{"compound": "La4PdPt3Si4", "space_group": "C2", "method": "AM05", "remark": "doubtful: it includes the strain energy of another functional's geometry", "LaPdSi–LaPtSi mixing energy (I41md endmembers as reference) [meV atom⁻¹]": -1.589}